First-principles data

We ran r²SCAN+U on Fe₄Sr₃TlO₁₂ (space group Amm2) and found that its ΔH_f is -1.92 eV per atom.

We ran r²SCAN on K₂Se₃ (dipotassium triselenide) (space group Pnma) and found that its ΔH_f is -0.95 eV per atom.

When CuSrF₆ (space group R-3m) is calculated with r²SCAN, the ΔH_f is -2.43 eV per atom.

When WSrLiF₈ (space group I-4) is calculated with r²SCAN+U, the ΔH_f is -3.27 eV per atom.

We ran r²SCAN on U₃Sb₂N₃ (space group P4/nmm) and found that its ΔH_f is -1.33 eV per atom.

When Ni₃YSi₂ (space group P6/mmm) is calculated with GGA-PBE, the ΔH_f is -0.72 eV per atom.

We ran r²SCAN on CuK₄O₄ (space group I-4) and found that its ΔH_f is -1.04 eV per atom.

We ran r²SCAN on Mn₄YCaGe₄ (space group P4/mmm) and found that its ΔH_f is -0.55 eV per atom.